Experiment gives unstrained SiC (4H, P63mc) an electron mass of 0.4 m_e (per valley with 3 valleys, used for Richardson constant on (0001)). When 4H-silicon carbide (under biaxial strain of -1.5% in the (10-10) plane) is calculated with DFT (PBE), the mean electron mass is 0.35 m_e.